## vacuum-separated HfO2 (011) slab containing 8 cation layers and constructed from the monoclinic structure (space group P21/c), 5 H2O(ads) per side per cell, cell area 37 Å²
r2SCAN+rVV10 results
remark: the same calculation in HSE06 missed its lab check; some molecules are loosely bound and turn easily; sensitive to the arrangement of H; the k-mesh can miss a band edge
ionisation energy (from the bulk band edge, mean of both faces): 5.46 eV